First-principles data

Formula & Symmetry & System & Functional & Remark & Result \\
\hline
Ba3GeO & Pm-3m & - & rMS-RPBEl & - & volume 31.6 Å³ per atom \\
Os6BSi2 & P-62m, No. 189 & using the Fe6BSi2 cell parameters & r²SCAN & - & density of states within about 0.2 eV of the Fermi level 0.592 states/eV per atom; elastic constant C11 781.6 GPa; elastic constant C12 694.8 GPa; elastic constant C13 781.8 GPa; elastic constant C33 344.6 GPa; elastic constant C44 350.2 GPa \\
Al3NiTi2 & R-3m, No. 166 & - & PBEsol+DMFT & - & largest lasting moment of a d shell in the paramagnet 0.391 μB; largest instantaneous moment of a d shell 1.675 μB; mass enhancement of the quasiparticles 1.312 \\
Al2InN2As & P3m1, No. 156 & - & r²SCAN & doubtful & reflectance at 589 nm 46.57 %; refractive index at 589 nm 1.647 \\
C16H12N2O8PtS4 & P-1, No. 2 & under 8 GPa & LDA & - & mean electron effective mass 0.98 electron masses \\
C5H10CdN4O4S2 & P212121, No. 19 & - & vdW-DF-cx & doubtful & mean electron effective mass 4.40 electron masses \\
GaHgIr2 & Fm-3m, No. 225 & - & LDA & - & bulk modulus 239 GPa \\
SnHf3Cd4O12 & P-1, No. 2 & under uniaxial strain of -3% in the [001] direction & r²SCAN & - & lattice constant a 5.534 Å; lattice constant b 5.699 Å; lattice constant c 7.710 Å; density 8.849 g/cm³; mean distance to the nearest neighbour 2.099 Å; shortest distance from O to its first shell of neighbours 2.039 Å \\
Sn2Co2Cu & Pmma, No. 51 & - & TASK & - & net magnetic moment 0.38 μB per atom \\
In3AuAs2S2 & P-4m2, No. 115 & - & PBEsol & - & density 6.067 g/cm³; mean distance to the nearest neighbour 2.547 Å; lattice constant a 4.218 Å; lattice constant c 11.62 Å; mean distance from the Au site to its 4 nearest neighbours 2.493 Å \\
Hf4Ru3Zn & P4/mmm & at 6 GPa & r²SCAN & - & density of states within about 0.2 eV of the Fermi level 0.215 states/eV per atom \\
NiCo7 & Fm-3m, No. 225 & - & BEEF-vdW & - & bulk modulus 203 GPa \\
Mo4CrSc & C2/m, No. 12 & - & PET-OMat-S (machine-learned potential) & - & formation energy 0.12 eV per atom \\
Sn4Se3Te & Cmmm, No. 65 & +1.2% (010) biaxial strain & PET-OMat-S (machine-learned potential) & - & volume 29.7 Å³ per atom \\
TaPt6Pb & Cmmm & P4/mmm order & r2SCAN+SOC & - & density of states within about 0.4 eV of the Fermi level 0.506 states/eV per atom \\
Cu2NiCoLa2Si4 & P4mm, No. 99 & - & PBEsol & - & reflectance at 589 nm 47.70 %; refractive index at 589 nm 2.512; extinction coefficient at 589 nm 2.623; refractive index at 193 nm 1.820; extinction coefficient at 193 nm 2.265 \\